Simulation summary

Crystal  Symmetry  System  Theory  Remark  Result
ZrTi₂MoZn₂  Cmmm  -  N12  -  formation enthalpy -0.15 eV atom⁻¹
SnZnSSe  -  In substitutional on Zn in a sheet, sublattice concentration 1/9  DFT-r2SCAN  -  a-axis length 3.890 angstrom; geometric thickness (center to center of the outermost atoms) 5.223 angstrom; ⟨dNN⟩ (dopant site, 3-fold coordination) 2.498 angstrom; per-atom area change ΔA/A0 0.706 %
Mg₂Au₂Ag  P4/mbm  -  r2SCAN+SOC  doubtful  DOS within ~0.4 eV of EF 0.271 states/eV per atom
Co₃Ni  Pm3̄m  (111)-oriented surface, 8.0 Å thick film  DFT (LDA)  -  DOS within ~0.2 eV of EF 1.110 states/eV per atom; highest spin magnetic moment among all atomic sites 1.650 Bohr magnetons
Ti3Pt2NiSi3  P3m1  neutral Ni vacancy, 36-atom cell, from the pure elements  SevenNet-0 (machine-learned potential)  -  E_f 1.26 eV
Hf6InGaN  P3m1  -  r2SCAN+D3(BJ)  -  calculated bandgap energy 0.00 eV
InAl₅N₃P₃  P3m1  O substitutional on N (site 1 of 3), sublattice concentration 1/12  DFT-PBEsol  -  a-axis length 3.643 angstrom; c 16.52 angstrom; relative change in mean atomic volume 1.338 %
Ta₄W₃Mo₄  C2/m  (110)-oriented surface, 4.4 Å thick film  DFT-PBEsol  -  calculated bandgap energy 0.00 eV
Sr2Ca2MgCdP4  Cm  -  DFT-r2SCAN  -  atomic volume 25.0 A^3/atom
Y₃AuAl₃Ge₂  P6̄2m  -  DFT-PBEsol  -  formation enthalpy -0.79 eV atom⁻¹
La₂MnRh₄Ge₃  P4̄m2  neutral Mn-on-La antisite defect, 30-atom supercell, elemental reference states  DFT-r2SCAN  not the ground state  E_f 2.99 eV
ordered Mg₀.₂₅Zn₀.₇₅Rh  R3̄m  (112̄0)-oriented surface, 4.2 Å thick film  DFT-r2SCAN  doubtful  DOS within ~0.2 eV of EF 1.273 states/eV per atom